Calculated properties

When the reaction CHCHCHCHCCH2C* + O* → CHCCHCHCCH2C* + OH* on Ir(100) is calculated with harmonic transition-state theory on optB88-vdW//rev-vdW-DF2 (remark: the same calculation in rev-vdW-DF2 missed its lab check on barriers), the log10 of the forward reaction rate per site in s⁻¹ at unit coverages and 200 °C is -0.4, the log10 of the forward reaction rate per site in s⁻¹ at unit coverages and 300 °C is 2.0, the log10 of the forward reaction rate per site in s⁻¹ at unit coverages and 400 °C is 3.7 and the lg(k$_{rev}$/s⁻¹) at 300 °C, site-normalised, unit coverages is -3.5.